1. hydroxylated (111) surface of bixbyite-type Y$_{2}$O$_{3}$ with a bridging OH coverage of 3.1 nm⁻², surface O atom (bonded to 2 Y, and to Si of the adsorbate; 0.1 Å above the adsorbate-free surface's top heavy atom) beside reacted SiMe3Cl (split into C3H9Si (on O) and Cl (on Y)), coverage 0.52 × 10¹⁴ cm⁻²: r2SCAN+rVV10 (remark: other products may be lower) shortest O–Y bond 2.33 angstrom, maximum bond distance r$_{max}$(O–Y) 2.45 angstrom, O(surface)-Si(adsorbate) bond distance 1.64 angstrom